{"formula": "Ta4Pt4Si3Ge", "sg": "Cm, no. 8", "xc": "DFT (r2SCAN)", "speed of sound (shear waves, polycrystal) [km s⁻¹]": 2.415, "elastic Debye temperature θD [K]": 322.1}
{"formula": "Y2Sc4P2As3Sb", "sg": "Cm", "xc": "PET-OMat-S (machine-learned potential)", "speed of sound (shear waves, polycrystal) [km s⁻¹]": 3.119, "elastic Debye temperature θD [K]": 366.6}
{"formula": "Bi8O8TeS3", "sg": "C2/m", "xc": "MACE-MPA-0 (machine-learned potential)", "speed of sound (shear waves, polycrystal) [km s⁻¹]": 1.691, "elastic Debye temperature θD [K]": 212.7}
{"formula": "Hf3ZrGaSi", "sg": "C2, no. 5", "xc": "DFT (r2SCAN)", "speed of sound (shear waves, polycrystal) [km s⁻¹]": 2.864, "elastic Debye temperature θD [K]": 352.4}
{"formula": "Hf2Te3Se5", "sg": "Pm", "xc": "DFT (r2SCAN)", "speed of sound (shear waves, polycrystal) [km s⁻¹]": 2.040, "elastic Debye temperature θD [K]": 221.0}
{"formula": "Cs8AgAu3Bi4", "sg": "C2/m", "xc": "PET-OMAD-S (machine-learned potential)", "speed of sound (shear waves, polycrystal) [km s⁻¹]": 0.667, "elastic Debye temperature θD [K]": 64.72}
{"formula": "Ti6CoNi2Pd3", "sg": "Cmmm", "xc": "DFT-PBEsol", "speed of sound (shear waves, polycrystal) [km s⁻¹]": 2.558, "elastic Debye temperature θD [K]": 356.9}
{"formula": "FrAgSnCl2F4", "sg": "C2, no. 5", "xc": "DFT-PBEsol", "speed of sound (shear waves, polycrystal) [km s⁻¹]": 1.141, "elastic Debye temperature θD [K]": 129.8}
{"formula": "Y2ScC", "sg": "C2/c, no. 15", "xc": "PET-OMAD-S (machine-learned potential)", "speed of sound (shear waves, polycrystal) [km s⁻¹]": 2.783, "elastic Debye temperature θD [K]": 325.9}
{"formula": "Mn4Ru4Rh4Si3Ge", "sg": "P-43m, no. 215", "xc": "PET-OMat-S (machine-learned potential)", "speed of sound (shear waves, polycrystal) [km s⁻¹]": 3.197, "elastic Debye temperature θD [K]": 449.1}
{"formula": "CaMgLa4Se5S", "sg": "Pm, no. 6", "xc": "PET-OMat-S (machine-learned potential)", "speed of sound (shear waves, polycrystal) [km s⁻¹]": 2.322, "elastic Debye temperature θD [K]": 258.7}
{"formula": "K2PtIBr3", "sg": "Amm2, no. 38", "xc": "DFT-PBEsol", "speed of sound (shear waves, polycrystal) [km s⁻¹]": 1.208, "elastic Debye temperature θD [K]": 122.5}
{"formula": "SrCa3Ag8Al8", "sg": "I4mm", "xc": "PET-MAD-S 1.6 (machine-learned potential)", "speed of sound (shear waves, polycrystal) [km s⁻¹]": 1.930, "elastic Debye temperature θD [K]": 234.4}
{"formula": "CoRu3Ni4Si4", "sg": "Pm, no. 6", "xc": "DFT (r2SCAN)", "speed of sound (shear waves, polycrystal) [km s⁻¹]": 3.344, "elastic Debye temperature θD [K]": 493.6}
{"formula": "Sc6HfZrO12", "sg": "Pm, no. 6", "xc": "MACE-MPA-0 (machine-learned potential)", "speed of sound (shear waves, polycrystal) [km s⁻¹]": 3.795, "elastic Debye temperature θD [K]": 564.0}
{"formula": "BaSn2Ge", "sg": "I-42m, no. 121", "xc": "DFT (r2SCAN)", "speed of sound (shear waves, polycrystal) [km s⁻¹]": 1.854, "elastic Debye temperature θD [K]": 198.6}
{"formula": "Ba2SnGe", "sg": "Amm2", "xc": "DFT (LDA)", "speed of sound (shear waves, polycrystal) [km s⁻¹]": 1.774, "elastic Debye temperature θD [K]": 182.0}
{"formula": "MnPd8", "sg": "I4/mmm", "xc": "DFT-PBEsol", "speed of sound (shear waves, polycrystal) [km s⁻¹]": 2.347, "elastic Debye temperature θD [K]": 322.6}
{"formula": "Sr2LaYO8", "sg": "Cm", "xc": "SevenNet-l3i5 (machine-learned potential)", "speed of sound (shear waves, polycrystal) [km s⁻¹]": 2.356, "elastic Debye temperature θD [K]": 311.5}
{"formula": "Hf4AlGaS", "sg": "P-1", "xc": "PET-OMAD-S (machine-learned potential)", "speed of sound (shear waves, polycrystal) [km s⁻¹]": 2.430, "elastic Debye temperature θD [K]": 304.2}
{"formula": "Ta3NbAu8", "sg": "Immm, no. 71", "xc": "PET-OMat-S (machine-learned potential)", "speed of sound (shear waves, polycrystal) [km s⁻¹]": 1.934, "elastic Debye temperature θD [K]": 249.1}
{"formula": "MnNiFe6Co6", "sg": "Amm2", "xc": "MACE-MPA-0 (machine-learned potential)", "speed of sound (shear waves, polycrystal) [km s⁻¹]": 2.893, "elastic Debye temperature θD [K]": 426.5}
{"formula": "Ga4AlSb5", "sg": "I-4, no. 82", "xc": "DFT-PBEsol", "speed of sound (shear waves, polycrystal) [km s⁻¹]": 2.415, "elastic Debye temperature θD [K]": 261.0}
{"formula": "Mg2CdHgSeTe3", "sg": "Pm, no. 6", "xc": "PET-MAD-S 1.6 (machine-learned potential)", "speed of sound (shear waves, polycrystal) [km s⁻¹]": 1.559, "elastic Debye temperature θD [K]": 163.2}
{"formula": "Zr3CoAl3Sn2", "sg": "P-62m, no. 189", "xc": "DFT-PBEsol", "speed of sound (shear waves, polycrystal) [km s⁻¹]": 3.073, "elastic Debye temperature θD [K]": 384.9}
{"formula": "GaAlSTeSe", "sg": "P1, no. 1", "xc": "PET-OMAD-S (machine-learned potential)", "speed of sound (shear waves, polycrystal) [km s⁻¹]": 2.120, "elastic Debye temperature θD [K]": 236.4}
{"formula": "NaLiRa2Ag2As4", "sg": "C222, no. 21", "xc": "DFT (r2SCAN)", "speed of sound (shear waves, polycrystal) [km s⁻¹]": 2.124, "elastic Debye temperature θD [K]": 241.0}
{"formula": "In8N4P2SbAs", "sg": "Cm, no. 8", "xc": "PET-OMAD-S (machine-learned potential)", "speed of sound (shear waves, polycrystal) [km s⁻¹]": 1.979, "elastic Debye temperature θD [K]": 239.6}
{"formula": "Zn2MgCdS3Se", "sg": "Pm, no. 6", "xc": "PET-OMat-S (machine-learned potential)", "speed of sound (shear waves, polycrystal) [km s⁻¹]": 2.438, "elastic Debye temperature θD [K]": 285.1}
{"formula": "MoMnGaC", "sg": "P-3m1, no. 164", "xc": "DFT-PBEsol", "speed of sound (shear waves, polycrystal) [km s⁻¹]": 3.529, "elastic Debye temperature θD [K]": 512.0}
{"formula": "ZrScCo4Al2", "sg": "P4/mmm, no. 123", "xc": "MACE-MPA-0 (machine-learned potential)", "speed of sound (shear waves, polycrystal) [km s⁻¹]": 3.185, "elastic Debye temperature θD [K]": 443.6}
{"formula": "BaPbSrCaTe4", "sg": "P2/m, no. 10", "xc": "MACE-MPA-0 (machine-learned potential)", "speed of sound (shear waves, polycrystal) [km s⁻¹]": 1.966, "elastic Debye temperature θD [K]": 193.9}